Calculated properties

Crystal	Symmetry	Method	Remark	Net moment [μB/atom]
MgZn2O3	Cmc21	hybrid DFT (HSE06)	-	0.00
monoclinic hafnium zirconium nitride HfZr₄N	C2/c, no. 15	DFT (PBEsol)	-	0.00
monoclinic GeTe₂	P2₁/c, no. 14	r²SCAN+rVV10	-	0.00
trigonal La₃C₁₂As₂	P-3m1, no. 164	r²SCAN+D4	-	0.00
CeTbSe3	Fddd	DFT (r2SCAN)	4f moments left out; the magnetic order is undecided	0.00
orthorhombic ordered Sn₀.₅Ge₀.₅Se	Pmc2₁, no. 26	vdW-DF3-opt2	-	0.00
cubic intermetallic Mo₂ReAl	Fm-3m, no. 225	DFT (r2SCAN)	-	0.00
trigonal titanium mercury boride Ti₃Hg₄B₄	P-3m1, no. 164	DFT (r2SCAN)	-	0.00
tetragonal copper beryllium indium telluride CuBe₂InTe₄	I-42m, no. 121	HSE06+D3	-	0.00
KVTeO6	P-31c	DFT (r2SCAN)	-	0.00
hexagonal intermetallic NaPt₂Cu₃	P6/mmm, no. 191	DFT (r2SCAN)	-	0.00
trigonal Co₂TeO₆	P-31m, no. 162	r²SCAN+U+rVV10	-	0.00